{"compound": "Si3GeO8", "space_group": "P-4m2", "method": "revPBE+D3(BJ)", "remark": "doubtful: it includes the strain energy of another functional's geometry", "mixing energy relative to SiO2 and GeO2 in the Fd-3m structure [meV/atom]": 7.511}